Calculated properties

Formula; Symmetry; Method; Remark; Total magnetic moment per atom [μB per atom]
Cs2TlSrBr5; Cmc21; r²SCAN; -; 0.00
PbO2; R-3m; r²SCAN+rVV10; -; 0.00
RaCu2S2; I4/mmm; r²SCAN; -; 0.00
Lu3SeSF5; R3m; r²SCAN+rVV10; -; 0.00
SrWO4; P6222; r²SCAN; -; 0.00
Cs2PuF6; P-3m1; r²SCAN; the magnetic order is undecided; 0.44
BeB2O4; Pna2_1; HSE06; -; 0.00
Tl2WO4; P-3m1; r²SCAN; -; 0.00
KFe3O6; P6_322; r²SCAN+U; the magnetic order is undecided; 0.00
ZnMn4S5; R3m; r²SCAN+rVV10; -; 0.00
LiV2F5; I41/amd; r²SCAN+U; -; 0.00
IrPb2; Fd-3m; r²SCAN; -; 0.00
BaSrNCl; R-3m; r²SCAN+rVV10; -; 0.00
Sm2Pt2Cd; P4/mbm; r²SCAN; 4f moments left out; 0.00
HgHfO3; R-3c; r²SCAN; -; 0.00
dilithium tungstate; R3; PBE; -; 0.00